Within r2SCAN, La2WO6 (#14) is found to have a m_e* (DOS) of 2.2 m_0, an effective density of states in the conduction band at 300 K of 8.3e+19 cm^-3, an energy difference between the first and second conduction bands of 0.20 eV, an effective mass of holes of 5.8 m_0, a density of states effective mass of holes of 8.6 m_0 and an effective density of states for holes at T = 300 K of 6.4e+20 cm^-3.